Calculated properties

| compound | symmetry | case | theory | result |
|---|---|---|---|---|
| CsCoS2 | Immm, #71 | - | PBEsol | net magnetic moment μ 0.14 Bohr magnetons per atom |
| CdNiC2O6 | R-3, #148 | under biaxial strain of -2% in the (0001) plane | HSE06 | lowest Γ-point phonon frequency excluding acoustic modes (imaginary reported as negative) 135.2 cm-1 |